Calculated properties

## NiCo (R-3m, #166), Cu_Co, x_Cu = 5.56%
r2SCAN results
density of states within about 0.4 eV of the Fermi energy: 0.993 states/eV per atom
electron spin polarization in an energy window around EF: -70.96 %
total spin moment per cell: 43.45 μB
maximum spin magnetic moment on a single atom: 1.932 μB

## CuAl2-type In2Cu
r2SCAN results
density of states within about 0.4 eV of the Fermi energy: 0.326 states/eV per atom

## PbTa2K3O9 (P-3m1, #164), Pb_Ta^{0}, supercell size: 30 atoms
TM results
density of states within about 0.4 eV of the Fermi energy: 0.595 states/eV per atom

## Fe13Ge3 (Pm-3m, #221), Bi_Ge, substitution level 1/6
r²SCAN+rVV10 results
density of states within about 0.4 eV of the Fermi energy: 0.643 states/eV per atom
electron spin polarization in an energy window around EF: -43.69 %
maximum spin magnetic moment on a single atom: 2.881 μB

## MgCa4 (Cc, #9), N_i^{0}, supercell size: 30 atoms
HSE06 results
density of states within about 0.4 eV of the Fermi energy: 0.781 states/eV per atom

## La3NiIr2Zn3 (P-62m)
r2SCAN results
density of states within about 0.4 eV of the Fermi energy: 0.550 states/eV per atom
LaIrZn–LaNiZn mixing energy (P-62m endmembers as reference): -16.37 meV/atom

## InPtRh2 (P4/mmm, #123), Cd_In, substitution level 1/8
r²SCAN+D3(BJ)-ATM+SOC results
density of states within about 0.4 eV of the Fermi energy: 0.840 states/eV per atom

## Zr5Zn2Sn (Fmmm)
r2SCAN results
density of states within about 0.4 eV of the Fermi energy: 1.257 states/eV per atom

## Cu3Ag (P4/mmm, #123), Zn_Ag, x_Zn = 25%
PBEsol results
density of states within about 0.4 eV of the Fermi energy: 0.293 states/eV per atom

## CrNi6Sb (P4/mmm)
PBEsol results
density of states within about 0.4 eV of the Fermi energy: 1.054 states/eV per atom
electron spin polarization in an energy window around EF: 35.56 %
maximum spin magnetic moment on a single atom: 1.892 μB

## Ti3Mo2Ni (P4/mmm), Hf substituting for Mo, 1 in 8
PBEsol results
density of states within about 0.4 eV of the Fermi energy: 1.088 states/eV per atom

## WNbSe3Te (P3m1, #156)
rev-vdW-DF2 results
density of states within about 0.4 eV of the Fermi energy: 0.499 states/eV per atom

## SrPdAs (P63/mmc)
WC results
remark: doubtful
density of states within about 0.4 eV of the Fermi energy: 0.629 states/eV per atom

## D019 SnTi3 (P63/mmc, #194), Bi_Sn, substitution level 1/6
r²SCAN-L results
density of states within about 0.4 eV of the Fermi energy: 1.232 states/eV per atom

## molybdenum mononitride (MoN) (P3m1, #156), La_Mo, substitution level 1/18
r²SCAN+SOC results
density of states within about 0.4 eV of the Fermi energy: 0.478 states/eV per atom

## FeMn3Ti4 (P4/mmm, #123), Zr_Ti (next to 8 Mn), substitution level 1/16
PBEsol results
density of states within about 0.4 eV of the Fermi energy: 0.995 states/eV per atom
electron spin polarization in an energy window around EF: -30.36 %
total spin moment per cell: 6.576 μB
maximum spin magnetic moment on a single atom: 0.868 μB

## Ba3Ga5 (P63/mmc), neutral Ga vacancy (4-fold site), 32-atom cell
r²SCAN+SOC results
density of states within about 0.4 eV of the Fermi energy: 0.426 states/eV per atom

## GaCu3Mg2 (P63/mmc, #194)
PBEsol results
density of states within about 0.4 eV of the Fermi energy: 0.278 states/eV per atom

## ZnZrY (Cmcm, #63), Hf_Zr, substitution level 1/12
HSE06 results
density of states within about 0.4 eV of the Fermi energy: 0.637 states/eV per atom

## CsCl-type InRh (Pm-3m, #221), Bi_Rh, substitution level 1/16
r2SCAN results
density of states within about 0.4 eV of the Fermi energy: 0.495 states/eV per atom

## MoTaS2Se2 (P2/m, #10)
r2SCAN results
density of states within about 0.4 eV of the Fermi energy: 0.472 states/eV per atom

## Co3Si2 (C2/m)
PBEsol results
density of states within about 0.4 eV of the Fermi energy: 0.528 states/eV per atom

## Cu4BaAs2 (R-3m, #166), V_Cu^{0} (13-fold site), supercell size: 28 atoms
PBEsol results
density of states within about 0.4 eV of the Fermi energy: 0.303 states/eV per atom

## Ga3Al3N5Sb (P3m1), O substituting for N (site 1 of 5), 5% O
HSE06 results
density of states within about 0.4 eV of the Fermi energy: 0.069 states/eV per atom

## Pt4Th3 (R-3, #148), Ir_Pt (site 3 of 3), x_Ir = 12.5%
r2SCAN results
density of states within about 0.4 eV of the Fermi energy: 0.613 states/eV per atom

## V4SO7 (Imm2, #44), short dopant–dopant distance
PBEsol results
density of states within about 0.4 eV of the Fermi energy: 0.502 states/eV per atom
electron spin polarization in an energy window around EF: 54.55 %
total spin moment per cell: 5.957 μB
maximum spin magnetic moment on a single atom: 1.255 μB
energy of the pair relative to the two isolated defects: -0.306 eV

## 1T-vanadium(IV) sulfide (P-3m1, #164)
r²SCAN+D3(BJ) results
density of states within about 0.4 eV of the Fermi energy: 0.574 states/eV per atom
electron spin polarization in an energy window around EF: 66.24 %
maximum spin magnetic moment on a single atom: 1.156 μB

## NiRh4Si2 (R-3m, #166)
LDA results
density of states within about 0.4 eV of the Fermi energy: 0.836 states/eV per atom

## RhPtAg (P4/nmm), Ni substituting for Pt, 25% Ni
HSE06 results
density of states within about 0.4 eV of the Fermi energy: 0.618 states/eV per atom

## TaAuS3 (Cmcm, #63)
r2SCAN results
density of states within about 0.4 eV of the Fermi energy: 0.045 states/eV per atom

## NiPdGe (P4/nmm, #129), Mo_Ni, substitution level 1/8
BEEF-vdW results
density of states within about 0.4 eV of the Fermi energy: 0.461 states/eV per atom

## W3NbS5Se3 (P3m1, #156), V_W^{0} (site 3 of 3), supercell size: 36 atoms
LDA results
density of states within about 0.4 eV of the Fermi energy: 0.385 states/eV per atom